r²SCAN predicts that SrMn3HfN5 (P4/nmm) has a D_calc of 6.78 g/cm^3, an energy above the convex hull of competing phases of 23 meV/atom, a cohesive energy Ec of 5.16 eV atom⁻¹ and a Fermi-level density of states of 0.18 per eV per atom.
r²SCAN gives the niobium germanide NbGe5 (#3) a D_calc of 6.36 g/cm^3, an energy above the convex hull of competing phases of 189 meV/atom, a cohesive energy Ec of 4.28 eV atom⁻¹ and a Fermi-level density of states of 0.29 per eV per atom.
r²SCAN predicts that the strontium magnesium oxide Sr2Mg3O5 (#71) has a D_calc of 4.34 g/cm^3, an energy above the convex hull of competing phases of 122 meV/atom and a cohesive energy Ec of 5.14 eV atom⁻¹.
GGA-PBEsol predicts that Co2Ni2Ca3NaN4 (#35) has a D_calc of 4.21 g/cm^3, an energy above the convex hull of competing phases of 61 meV/atom and a Fermi-level density of states of 0.44 per eV per atom.
GGA-PBEsol predicts that the cobalt vanadium nitride CoV2N3 (#166) has a D_calc of 6.91 g/cm^3, an energy above the convex hull of competing phases of 86 meV/atom and a Fermi-level density of states of 0.28 per eV per atom.
r²SCAN predicts that the lanthanum gold carbide LaAu3C3 (#166) has a D_calc of 10.51 g/cm^3, an energy above the convex hull of competing phases of 239 meV/atom, a cohesive energy Ec of 5.49 eV atom⁻¹ and a Fermi-level density of states of 0.17 per eV per atom.
r²SCAN predicts that the sodium lead promethium oxide NaPb3PmO5 (#53) has a D_calc of 7.84 g/cm^3 and an energy above the convex hull of competing phases of 37 meV/atom.
r2SCAN+rVV10 gives Sn2GeO6 (P21/c) a D_calc of 6.79 g/cm^3, an energy above the convex hull of competing phases of 32 meV/atom and a cohesive energy Ec of 5.03 eV atom⁻¹.
r²SCAN predicts that the lutetium magnesium tin oxide Lu2MgSnO6 (#14) has a D_calc of 8.42 g/cm^3, an energy above the convex hull of competing phases of 26 meV/atom and a cohesive energy Ec of 6.14 eV atom⁻¹.
r²SCAN predicts that the copper ruthenium oxide CuRuO3 (#1) has a D_calc of 6.88 g/cm^3, an energy above the convex hull of competing phases of 45 meV/atom, a cohesive energy Ec of 4.72 eV atom⁻¹ and a Fermi-level density of states of 0.24 per eV per atom.
r²SCAN gives AlGaGeO5 (#58) a D_calc of 4.39 g/cm^3 and a cohesive energy Ec of 5.35 eV atom⁻¹.
r²SCAN gives CuInO (Pc) a D_calc of 7.87 g/cm^3, a cohesive energy Ec of 4.02 eV atom⁻¹ and a Fermi-level density of states of 0.104 per eV per atom.
r²SCAN gives rock-salt zirconium nitride (#225) a D_calc of 7.25 g/cm^3, a cohesive energy Ec of 7.17 eV atom⁻¹ and a Fermi-level density of states of 0.33 per eV per atom. Measurements on it find a density of 7.09 g/cm³ (cubic, 298 K) and a cohesive energy of 335 kcal/mol.
r²SCAN gives the scandium molybdenum nitride Sc3MoN5 (#12) a D_calc of 4.51 g/cm^3, an energy above the convex hull of competing phases of 89 meV/atom and a cohesive energy Ec of 6.15 eV atom⁻¹.
r²SCAN predicts that intermetallic TiV (#221) has a D_calc of 5.05 g/cm^3, an energy above the convex hull of competing phases of -86 meV/atom, a cohesive energy Ec of 4.78 eV atom⁻¹ and a Fermi-level density of states of 0.62 per eV per atom.
r²SCAN predicts that the barium iridium oxide Ba3IrO6 (#14) has a D_calc of 6.91 g/cm^3, an energy above the convex hull of competing phases of 9 meV/atom and a cohesive energy Ec of 5.25 eV atom⁻¹.